Computed values

Within rVV10, PdNb2S2Se4 (C2/m) is found to have a lowest optical phonon frequency at Γ (imaginary shown as negative) of 67.32 1/cm. Within r2SCAN, a neutral gallium antisite on the scandium site (Ga_{Sc}) (site 2 of 2) in Sc3GaAl2N6 (P-3m1) (48-atom cell, from the pure elements) is found to have a ΔEf of 4.0 eV.